Computed values

Q: What does scalar-relativistic MP2 give for a pair of neutral Cl and Bi atoms in vacuum (collision: head-on, energy: CM frame, electronic state: lowest found) (remark: not checked against measurements; lacks spin-orbit coupling, which matters here)?
A: The distance of closest approach (at 1 eV) is 1.903 Å, the distance of closest approach (at 3 eV) is 1.826 Å, the distance of closest approach (at 10 eV) is 1.660 Å, the distance of closest approach (at 30 eV) is 1.439 Å and the distance of closest approach (at 100 eV) is 1.144 Å.

Task: estimate the scalar-relativistic CCSD(T) result for a pair of neutral Y and Hg atoms in vacuum (collision: head-on, energy: CM frame, electronic state: lowest found) (remark: not checked against measurements).
Answer: distance of closest approach (at 10 eV) 1.860 Å, distance of closest approach (at 30 eV) 1.546 Å and distance of closest approach (at 100 eV) 1.231 Å

Task: estimate the scalar-relativistic PBE0 result for a pair of neutral Ge and Ir atoms in vacuum (collision: head-on, energy: CM frame, electronic state: lowest found) (remark: not checked against measurements; lacks spin-orbit coupling, which matters here).
Answer: distance of closest approach (at 1 eV) 1.722 Å, distance of closest approach (at 3 eV) 1.670 Å, distance of closest approach (at 10 eV) 1.547 Å, distance of closest approach (at 30 eV) 1.370 Å, distance of closest approach (at 100 eV) 1.132 Å and distance of closest approach (at 300 eV) 0.901 Å

Q: What does scalar-relativistic r2SCAN give for an isolated pair of neutral Na and Tl atoms (lowest electronic state found, head-on collision, by centre-of-mass energy) (remark: not checked against measurements)?
A: The distance of closest approach (at 300 eV) is 0.785 Å, the distance of closest approach (at 1000 eV) is 0.551 Å and the distance of closest approach (at 3000 eV) is 0.3787 Å.

Q: What does scalar-relativistic MP2 give for a single gas-phase pair of neutral Ti atoms (collision: head-on, energy: CM frame, electronic state: lowest found) (remark: not checked against measurements)?
A: The distance of closest approach (at 100 eV) is 0.906 Å, the distance of closest approach (at 300 eV) is 0.694 Å, the distance of closest approach (at 1000 eV) is 0.4899 Å and the distance of closest approach (at 3000 eV) is 0.3281 Å.

Task: estimate the scalar-relativistic Hartree-Fock result for a pair of neutral Cl and Ir atoms in vacuum (collision: head-on, energy: CM frame, electronic state: lowest found) (remark: not checked against measurements; lacks spin-orbit coupling, which matters here).
Answer: distance of closest approach (at 1 eV) 1.818 Å, distance of closest approach (at 3 eV) 1.720 Å, distance of closest approach (at 10 eV) 1.537 Å, distance of closest approach (at 30 eV) 1.321 Å and distance of closest approach (at 100 eV) 1.063 Å

Q: What does scalar-relativistic LDA give for a pair of neutral Ar and W atoms in vacuum (collision: head-on, energy: CM frame, electronic state: lowest found) (remark: not checked against measurements; lacks spin-orbit coupling, which matters here)?
A: The distance of closest approach (at 1 eV) is 2.141 Å, the distance of closest approach (at 3 eV) is 1.876 Å, the distance of closest approach (at 10 eV) is 1.615 Å, the distance of closest approach (at 30 eV) is 1.362 Å and the distance of closest approach (at 100 eV) is 1.074 Å.

Q: What does scalar-relativistic PBE0 give for a pair of neutral Ca and Ga atoms in vacuum (collision: head-on, energy: CM frame, electronic state: lowest found) (remark: not checked against measurements)?
A: The distance of closest approach (at 1000 eV) is 0.521 Å and the distance of closest approach (at 3000 eV) is 0.3527 Å.

Q: What does scalar-relativistic MP2 give for an isolated pair of neutral Si and Xe atoms (lowest electronic state found, head-on collision, by centre-of-mass energy) (remark: not checked against measurements)?
A: The distance of closest approach (at 1 eV) is 2.327 Å, the distance of closest approach (at 3 eV) is 2.063 Å, the distance of closest approach (at 10 eV) is 1.751 Å, the distance of closest approach (at 30 eV) is 1.455 Å, the distance of closest approach (at 100 eV) is 1.109 Å and the distance of closest approach (at 300 eV) is 0.818 Å.

Q: What does scalar-relativistic ωB97M-V give for a pair of neutral Ti and Tl atoms in vacuum (collision: head-on, energy: CM frame, electronic state: lowest found) (remark: not checked against measurements; lacks spin-orbit coupling, which matters here)?
A: The distance of closest approach (at 1 eV) is 2.212 Å, the distance of closest approach (at 3 eV) is 2.027 Å, the distance of closest approach (at 10 eV) is 1.751 Å, the distance of closest approach (at 30 eV) is 1.459 Å and the distance of closest approach (at 100 eV) is 1.146 Å.

Task: estimate the scalar-relativistic MP2 result for a pair of neutral Al and Kr atoms in vacuum (collision: head-on, energy: CM frame, electronic state: lowest found) (remark: not checked against measurements).
Answer: distance of closest approach (at 1 eV) 2.355 Å, distance of closest approach (at 3 eV) 1.996 Å, distance of closest approach (at 10 eV) 1.636 Å, distance of closest approach (at 30 eV) 1.332 Å, distance of closest approach (at 100 eV) 0.994 Å and distance of closest approach (at 300 eV) 0.722 Å

Q: What does scalar-relativistic LDA give for a pair of neutral In and Pt atoms in vacuum (collision: head-on, energy: CM frame, electronic state: lowest found) (remark: not checked against measurements; lacks spin-orbit coupling, which matters here)?
A: The distance of closest approach (at 1 eV) is 1.872 Å, the distance of closest approach (at 3 eV) is 1.816 Å, the distance of closest approach (at 10 eV) is 1.685 Å, the distance of closest approach (at 30 eV) is 1.500 Å and the distance of closest approach (at 100 eV) is 1.246 Å.

Q: What does scalar-relativistic MP2 give for an isolated pair of neutral Br and Sr atoms (lowest electronic state found, head-on collision, by centre-of-mass energy) (remark: not checked against measurements)?
A: The distance of closest approach (at 1 eV) is 2.020 Å, the distance of closest approach (at 3 eV) is 1.934 Å, the distance of closest approach (at 10 eV) is 1.746 Å, the distance of closest approach (at 30 eV) is 1.489 Å, the distance of closest approach (at 100 eV) is 1.156 Å and the distance of closest approach (at 300 eV) is 0.875 Å.

Task: estimate the scalar-relativistic MP2 result for a pair of neutral Na and Au atoms in vacuum (collision: head-on, energy: CM frame, electronic state: lowest found) (remark: not checked against measurements; less sure, as one determinant describes the pair poorly).
Answer: distance of closest approach (at 30 eV) 1.292 Å

Q: What does scalar-relativistic MP2 give for a pair of neutral Sn and Cs atoms in vacuum (collision: head-on, energy: CM frame, electronic state: lowest found) (remark: not checked against measurements)?
A: The distance of closest approach (at 1000 eV) is 0.745 Å and the distance of closest approach (at 3000 eV) is 0.535 Å.

Q: What does scalar-relativistic CCSD(T) give for a pair of neutral Ag and Sb atoms in vacuum (collision: head-on, energy: CM frame, electronic state: lowest found) (remark: not checked against measurements)?
A: The distance of closest approach (at 1000 eV) is 0.720 Å.

Task: estimate the scalar-relativistic MP2 result for a pair of neutral C and Ca atoms in vacuum (collision: head-on, energy: CM frame, electronic state: lowest found) (remark: not checked against measurements).
Answer: distance of closest approach (at 1 eV) 1.614 Å, distance of closest approach (at 3 eV) 1.425 Å, distance of closest approach (at 10 eV) 1.169 Å, distance of closest approach (at 30 eV) 0.948 Å, distance of closest approach (at 100 eV) 0.729 Å and distance of closest approach (at 300 eV) 0.522 Å

Task: estimate the scalar-relativistic Hartree-Fock result for a pair of neutral Ru and Pt atoms in vacuum (collision: head-on, energy: CM frame, electronic state: lowest found) (remark: not checked against measurements; lacks spin-orbit coupling, which matters here).
Answer: distance of closest approach (at 1 eV) 2.104 Å, distance of closest approach (at 3 eV) 1.942 Å, distance of closest approach (at 10 eV) 1.710 Å, distance of closest approach (at 30 eV) 1.458 Å and distance of closest approach (at 100 eV) 1.191 Å

Q: What does scalar-relativistic CCSD(T) give for a pair of neutral Ti and Ni atoms in vacuum (collision: head-on, energy: CM frame, electronic state: lowest found) (remark: not checked against measurements)?
A: The distance of closest approach (at 1000 eV) is 0.512 Å and the distance of closest approach (at 3000 eV) is 0.3496 Å.

Q: What does scalar-relativistic Hartree-Fock give for an isolated pair of neutral Kr and Rh atoms (lowest electronic state found, head-on collision, by centre-of-mass energy) (remark: not checked against measurements)?
A: The distance of closest approach (at 1 eV) is 2.442 Å, the distance of closest approach (at 3 eV) is 2.094 Å, the distance of closest approach (at 10 eV) is 1.730 Å, the distance of closest approach (at 30 eV) is 1.441 Å, the distance of closest approach (at 100 eV) is 1.146 Å and the distance of closest approach (at 300 eV) is 0.906 Å.

Q: What does scalar-relativistic r2SCAN give for a pair of neutral In and W atoms in vacuum (collision: head-on, energy: CM frame, electronic state: lowest found) (remark: not checked against measurements)?
A: The distance of closest approach (at 300 eV) is 0.979 Å, the distance of closest approach (at 1000 eV) is 0.738 Å and the distance of closest approach (at 3000 eV) is 0.543 Å.

Task: estimate the scalar-relativistic ωB97M-V result for a pair of neutral Mo and Lu atoms in vacuum (collision: head-on, energy: CM frame, electronic state: lowest found) (remark: not checked against measurements).
Answer: distance of closest approach (at 1 eV) 1.910 Å, distance of closest approach (at 3 eV) 1.794 Å, distance of closest approach (at 10 eV) 1.604 Å, distance of closest approach (at 30 eV) 1.397 Å, distance of closest approach (at 100 eV) 1.150 Å and distance of closest approach (at 300 eV) 0.929 Å

Task: estimate the scalar-relativistic LDA result for an isolated pair of neutral Ne and Bi atoms (lowest electronic state found, head-on collision, by centre-of-mass energy) (remark: not checked against measurements).
Answer: distance of closest approach (at 300 eV) 0.773 Å, distance of closest approach (at 1000 eV) 0.542 Å and distance of closest approach (at 3000 eV) 0.3704 Å

Q: What does scalar-relativistic PBE0 give for a pair of neutral Ti and Ag atoms in vacuum (collision: head-on, energy: CM frame, electronic state: lowest found) (remark: not checked against measurements)?
A: The distance of closest approach (at 1 eV) is 1.965 Å, the distance of closest approach (at 3 eV) is 1.821 Å, the distance of closest approach (at 10 eV) is 1.575 Å, the distance of closest approach (at 30 eV) is 1.324 Å, the distance of closest approach (at 100 eV) is 1.050 Å and the distance of closest approach (at 300 eV) is 0.816 Å.